Simulation summary

We ran DFT-PBE on a (100)-oriented CaCdF$_4$ surface (Pmmn, orthorhombic) (film thickness 5.8 Å) and found that its mean distance to the closest neighbouring atom is 2.317 Å, its slab thickness between the outermost nuclei is 3.913 Å and its minimum distance between any two atoms is 2.288 Å.
When a (010)-oriented OsSbSe surface (P2$_1$/c, monoclinic) (film thickness 12.6 Å) is calculated with DFT-PBEsol, the mean distance to the closest neighbouring atom is 2.477 Å, the slab thickness between the outermost nuclei is 11.30 Å and the minimum distance between any two atoms is 2.334 Å.
When a (100)-oriented ZrMoIr$_2$Si$_2$ surface (Pmn2$_1$, orthorhombic) (film thickness 7.6 Å) is calculated with DFT-r2SCAN, the mean distance to the closest neighbouring atom is 2.436 Å, the slab thickness between the outermost nuclei is 6.317 Å and the minimum distance between any two atoms is 2.313 Å.
When a (001)-oriented GdN surface (Fm$\bar{3}$m, cubic) (film thickness 19.9 Å) is calculated with DFT-PBE, the mean distance to the closest neighbouring atom is 2.428 Å, the slab thickness between the outermost nuclei is 17.33 Å and the minimum distance between any two atoms is 2.361 Å.
When a 2D slab of orthorhombic Sb$_2$Se$_3$ (Pnma, orthorhombic) (2-layer slab) is calculated with rev-vdW-DF2, the mean distance to the closest neighbouring atom is 2.686 Å, the vertical distance between the top and bottom atoms is 11.35 Å and the average spacing between adjacent layers is 6.054 Å.
When a slab cut parallel to the (110) plane of PtFe (thickness of about 8 Å, with substitution of the outermost Fe by Mn) is calculated with DFT-PBEsol, the mean distance to the closest neighbouring atom is 2.648 Å, the vertical distance between the top and bottom atoms is 5.901 Å and the shortest interatomic distance between a substituted site and the remainder of the film is 2.667 Å.
We ran DFT-PBEsol on a slab cut parallel to the (311) plane of Sr (thickness of about 8 Å, with substitution of the outermost Sr by Pb) and found that its mean distance to the closest neighbouring atom is 3.460 Å, its vertical distance between the top and bottom atoms is 5.413 Å and its shortest interatomic distance between a substituted site and the remainder of the film is 3.191 Å.
We ran DFT-PBEsol on a (11$\bar{2}$0)-oriented In$_2$NP surface (P3m1, trigonal) (film thickness 5.7 Å) and found that its mean distance to the closest neighbouring atom is 2.208 Å, its slab thickness between the outermost nuclei is 4.667 Å and its minimum distance between any two atoms is 2.064 Å.
We ran DFT-PBEsol on a (001)-oriented rutile VO$_2$ surface (film thickness 7.0 Å) and found that its mean distance to the closest neighbouring atom is 1.822 Å, its slab thickness between the outermost nuclei is 5.596 Å and its minimum distance between any two atoms is 1.760 Å.
When a (001)-oriented HfTiO$_4$ surface (P2$_1$, monoclinic) (film thickness 5.1 Å) is calculated with DFT-PBEsol, the mean distance to the closest neighbouring atom is 1.890 Å, the slab thickness between the outermost nuclei is 4.298 Å and the minimum distance between any two atoms is 1.857 Å.
We ran DFT-PBEsol on a (11$\bar{2}$0)-oriented Zn$_5$S$_2$Se$_2$Te surface (R3m, rhombohedral) (film thickness 6.0 Å) and found that its mean distance to the closest neighbouring atom is 2.351 Å, its slab thickness between the outermost nuclei is 4.779 Å and its minimum distance between any two atoms is 2.244 Å.
We ran DFT-PBE on a (0001)-oriented Ni$_2$In$_3$ surface (P$\bar{3}$m1, trigonal) (film thickness 10.7 Å) and found that its mean distance to the closest neighbouring atom is 2.663 Å, its slab thickness between the outermost nuclei is 9.139 Å and its minimum distance between any two atoms is 2.632 Å.
We ran PBE+D3(BJ) on a 2D slab of BiSbSeTe$_2$ (C2/m, monoclinic) (2-layer slab) and found that its mean distance to the closest neighbouring atom is 2.987 Å, its vertical distance between the top and bottom atoms is 17.07 Å and its average spacing between adjacent layers is 9.915 Å.
When a 2D slab of 2H-WS$_2$ (4-layer slab) is calculated with rev-vdW-DF2, the mean distance to the closest neighbouring atom is 2.417 Å, the vertical distance between the top and bottom atoms is 21.81 Å and the average spacing between adjacent layers is 6.219 Å.
When a (110)-oriented L10 NiZn surface (P4/mmm, tetragonal) (film thickness 7.7 Å) is calculated with DFT-PBE, the mean distance to the closest neighbouring atom is 2.487 Å, the slab thickness between the outermost nuclei is 5.949 Å and the minimum distance between any two atoms is 2.445 Å.
When the (100) surface of CsO3Cl (Pmn21) (13.1 Å film) is calculated with DFT-PBE, the mean distance to the closest neighbouring atom is 1.845 Å, the slab thickness between the outermost nuclei is 11.89 Å and the minimum distance between any two atoms is 1.506 Å.